Simulation summary

CdZnSnO4 in Imma, orthorhombic by r²SCAN+rVV10 → computed smallest direct gap 1.096 eV